Computed values

At the r²SCAN level, a (010)-oriented monoclinic In$_2$TiF$_6$ surface (space group C2/m, no. 12) (d$_{slab}$ = 11.3 Å) shows an EA of 4.73 eV.
At the HSE06 level, a (100)-oriented monoclinic RhAu$_3$Cu$_4$ surface (space group C2/m, no. 12) (d$_{slab}$ = 4.0 Å) shows an average DOS within approximately ±0.2 eV of the Fermi level of 0.306 states/eV per atom.
At the PBEsol level, monoclinic Ba$_3$NF$_3$ (space group P2$_1$/m, no. 11) shows an isotropic aggregate V$_S$ of 2.003 km/s and an elastic Debye temperature θ$_D$ of 237.3 K.
According to SCAN+rVV10, a (110)-oriented tetragonal W$_8$Ru surface (space group I4/mmm, no. 139) (d$_{slab}$ = 13.3 Å) has an E$_{vac}$ − E$_F$ of 5.18 eV.
According to MACE-MPA-0 (machine-learned potential), tetragonal TiNb$_2$Ga$_4$ (space group I4/mmm, no. 139) has a lowest q = 0 optical phonon frequency ν$_{opt}$ (minus sign if imaginary) of -94.39 cm⁻¹.
According to HSE12s, a 2D sheet of rhombohedral Zr$_3$TiS$_8$ (space group R$\bar{3}$m, no. 166) (1L nanosheet) has an EA of 5.44 eV.
According to HSE06, a (10$\bar{1}$0)-oriented hexagonal Y$_3$PdIn$_2$Al$_3$ surface (space group P$\bar{6}$2m, no. 189) (d$_{slab}$ = 12.3 Å) has a theoretical energy band gap of 0.00 eV.
At the r2SCAN+D3(BJ) level, a neutral In interstitial in triclinic In$_6$AlAs$_5$Sb$_2$ (space group P1, no. 1) (28-atom simulation cell, with respect to the elemental phases) (remark: doubtful) shows a defect formation enthalpy ΔH$_f$ of 2.81 eV.